{"formula": "BaRhBiO6", "sg": "P-31c", "xc": "BEEF-vdW", "remark": "doubtful: it includes the strain energy of another functional's geometry", "energy relative to the P312 order [meV/atom]": -1.470}